DFT results

Within hybrid DFT (HSE06), a vacancy–vacancy defect pair (v_O–v_Al) in theta-Al2O3 (in its lowest form at each charge) (remark: the supercell may bias an open shell's anisotropy; not checked against measurements) is found to have a formation energy sensitivity to equibiaxial tensile strain in the (001) plane for the defect with charge 0, ∂E_form/∂ε of 158 meV/% and a ∂E_form/∂ε for [100] uniaxial loading with free lateral relaxation, tensile strain positive, charge 0 of 42 meV/%.
Within HSEsol, a vacancy of Si in ZrSiO4 [I41/amd] (in its lowest form at each charge) (remark: a doubtful state; the supercell may bias an open shell's anisotropy; not checked against measurements) is found to have a sensitivity of the defect formation energy to biaxial tensile strain in the (001) plane, charge state -1, electron chemical potential at the VBM of -105 meV/%, a minimum ∂E_form/∂ε over orientations, uniaxial tension along [100] with lateral relaxation, charge state -1, Fermi level at E_v of -58 meV/% and an upper limit over orientations of the formation energy vs. tensile strain slope, uniaxial stress along [100], charge -1, Fermi energy at the valence band edge of -41 meV/%.
Mg-site Fe in rock-salt MgO (in its lowest form at each charge) was studied in DFT (r2SCAN) (remark: the supercell may bias an open shell's anisotropy; not checked against measurements), where its sensitivity of the defect formation energy to biaxial tensile strain in the (001) plane, charge state +1, electron chemical potential at the VBM equals -10 meV/% and its strain sensitivity of the charged-state formation energy at the VBM, q = +1, uniaxial tensile stress along [110], signed per unit tensile strain equals -5 meV/%.
Within DD-r2SCAN, a vacancy of In in bixbyite In2O3 [Ia-3] (in its lowest form at each charge) (remark: the supercell may bias an open shell's anisotropy; not checked against measurements) is found to have a lowest (most negative or least positive) strain derivative of the formation energy among defect orientations, (001) biaxial tension, q = 0 of -71 meV/%, a largest (most positive or least negative) strain derivative of the formation energy among defect orientations, (001) biaxial tension, q = 0 of 8 meV/%, a lowest slope of formation energy vs. tensile strain among defect orientations, uniaxial stress along [110], charge 0 of -63 meV/% and a maximum ∂E_form/∂ε over orientations, uniaxial tension along [110] with lateral relaxation, charge state 0 of 69 meV/%.
Within hybrid DFT (HSE06), a vacancy–Al defect pair (v_O–Al_Hf) in monoclinic HfO2 (in its lowest form at each charge) (remark: the supercell may bias an open shell's anisotropy; not checked against measurements) is found to have a formation energy sensitivity to equibiaxial tensile strain in the (001) plane for the defect with charge 0, ∂E_form/∂ε of 111 meV/% and a ∂E_form/∂ε for [100] uniaxial loading with free lateral relaxation, tensile strain positive, charge 0 of 14 meV/%.
Co on Ga's site in InGaZnO4 [P2/m] (with its cations ordered, in its lowest form at each charge) was studied in hybrid DFT (HSE06) (remark: the supercell may bias an open shell's anisotropy; not checked against measurements), where its formation energy sensitivity to equibiaxial tensile strain in the (001) plane for the defect with charge 0, ∂E_form/∂ε equals -2 meV/% and its ∂E_form/∂ε for [100] uniaxial loading with free lateral relaxation, tensile strain positive, charge 0 equals 9 meV/%.
Within hybrid DFT (HSE06), Ga-site Co in beta-Ga2O3 [C2/m] (in its lowest form at each charge) (remark: the supercell may bias an open shell's anisotropy; not checked against measurements) is found to have a sensitivity of the defect formation energy to biaxial tensile strain in the (001) plane, charge state -1, electron chemical potential at the VBM of -70 meV/% and a strain sensitivity of the charged-state formation energy at the VBM, q = -1, uniaxial tensile stress along [100], signed per unit tensile strain of -14 meV/%.
Within DD-r2SCAN, Sn-site Mn in rutile SnO2 [P42/mnm] (in its lowest form at each charge) (remark: the supercell may bias an open shell's anisotropy; not checked against measurements) is found to have a sensitivity of the defect formation energy to biaxial tensile strain in the (001) plane, charge state +1, electron chemical potential at the VBM of 110 meV/% and a strain sensitivity of the charged-state formation energy at the VBM, q = +1, uniaxial tensile stress along [100], signed per unit tensile strain of 22 meV/%.
Si-site Hg in beta-Si3N4 [P63/m] (in its lowest form at each charge) was studied in hybrid DFT (HSE06) (remark: the supercell may bias an open shell's anisotropy; not checked against measurements), where its formation energy sensitivity to equibiaxial tensile strain in the (001) plane for the defect with charge 0, ∂E_form/∂ε equals -373 meV/%, its lowest slope of formation energy vs. tensile strain among defect orientations, uniaxial stress along [100], charge 0 equals -197 meV/% and its maximum ∂E_form/∂ε over orientations, uniaxial tension along [100] with lateral relaxation, charge state 0 equals -19 meV/%.
Within DFT (r2SCAN), Re on Zr's site in monoclinic ZrO2 [P21/c] (in its lowest form at each charge) (remark: the supercell may bias an open shell's anisotropy; not checked against measurements) is found to have a formation energy sensitivity to equibiaxial tensile strain in the (001) plane for the defect with charge 0, ∂E_form/∂ε of 78 meV/% and a ∂E_form/∂ε for [100] uniaxial loading with free lateral relaxation, tensile strain positive, charge 0 of -7 meV/%.
Mn on Y's site in cubic Y2O3 [Ia-3] (in its lowest form at each charge) was studied in DD-r2SCAN (remark: the supercell may bias an open shell's anisotropy; not checked against measurements), where its sensitivity of the defect formation energy to biaxial tensile strain in the (001) plane, charge state +1, electron chemical potential at the VBM equals 179 meV/%, its minimum ∂E_form/∂ε over orientations, uniaxial tension along [110] with lateral relaxation, charge state +1, Fermi level at E_v equals 57 meV/% and its upper limit over orientations of the formation energy vs. tensile strain slope, uniaxial stress along [110], charge +1, Fermi energy at the valence band edge equals 87 meV/%.
Within DFT (r2SCAN), Si-site vanadium in α-quartz SiO2 (in its lowest form at each charge) (remark: the supercell may bias an open shell's anisotropy; not checked against measurements) is found to have a formation energy sensitivity to equibiaxial tensile strain in the (001) plane for the defect with charge 0, ∂E_form/∂ε of -53 meV/%, a lowest slope of formation energy vs. tensile strain among defect orientations, uniaxial stress along [100], charge 0 of -32 meV/% and a maximum ∂E_form/∂ε over orientations, uniaxial tension along [100] with lateral relaxation, charge state 0 of -1 meV/%.
Within DFT (r2SCAN), O-site N in Cu2O [Pn-3m] (in its lowest form at each charge) (remark: the supercell may bias an open shell's anisotropy; not checked against measurements) is found to have a lowest (most negative or least positive) strain derivative of the formation energy among defect orientations, (001) biaxial tension, q = 0 of -28 meV/%, a largest (most positive or least negative) strain derivative of the formation energy among defect orientations, (001) biaxial tension, q = 0 of 22 meV/%, a lowest slope of formation energy vs. tensile strain among defect orientations, uniaxial stress along [110], charge 0 of -6 meV/% and a maximum ∂E_form/∂ε over orientations, uniaxial tension along [110] with lateral relaxation, charge state 0 of 6 meV/%.